{"formula": "monoclinic ScTi3Mn8", "sg": "C2/m, No. 12", "xc": "r2SCAN meta-GGA", "remark": "the magnetic order is undecided", "net spin moment [μ_B/atom]": 0.63}